DFT results

Within rVV10, C₃IN in P2₁/m (remark: without LO-TO splitting) is found to have a top zone-centre optical mode of 2210 cm^-1.